| compound | symmetry | case | method | average volume per atom [Å3/atom] |
|---|---|---|---|---|
| Au3Zn3Si2 | Pmmm | at a pressure of 8 GPa | MACE-MPA-0 (machine-learned potential) | 15 |
| Nb3Mo3Al2 | R32 | +2% biaxial strain in the (0001) plane | GGA-PBEsol | 16 |